Simulation summary

According to PBE, Rb2Li8Be2O7 in Cm has a cell volume per atom of 11.5 Å³ per atom. At the r2SCAN level, CdNiCrO4 in Imma shows a net magnetic moment μ of 0.57 Bohr magnetons per atom. According to r²SCAN+rVV10, CrBr2 in P21/c has a net magnetic moment μ of 0.00 Bohr magnetons per atom. According to r²SCAN+rVV10, K2ThI6 in P-31m has a net magnetic moment μ of 0.00 Bohr magnetons per atom. According to r²SCAN+rVV10, BaVN2Br in C2221 has a modulus of rigidity (G) of 32.9 GPa and an elastic modulus (E) of 83.6 GPa. According to a test of r²SCAN's magnetic order (no splitting calculated), GaRuO4 in P2/c has an average altermagnetic spin splitting (HSE06) of 0.000 eV. At the PBEsol level, KTlAg2Se2 in P21/m shows an E_form of -0.43 eV per atom. At the r2SCAN level, NiPtF6 in R-3 shows a largest atomic magnetic moment of 1.70 μB, a μ_0M of 0.25 T and an energetic preference for ferromagnetism over the lowest-lying alternative ordering of 2 meV per magnetic atom. Measurements on NiPtF6 (R-3) find a saturation moment per atom of 0.136 μB (LiSbF6 type, 4.2 K, magnetization vs 1/H).